## PdNiGeSi (space group P21)
r2SCAN results
lattice constant a: 4.561 Å
lattice constant b: 4.383 Å
lattice constant c: 5.686 Å

## KLaO₂ (space group R-3m), Y_La, 1 of 7 replaced
PBEsol results
lattice constant a: 3.653 Å
lattice constant c: 18.53 Å
mean distance from the doped site to its 6 nearest neighbours: 2.320 Å
change in volume per atom: -1.939 %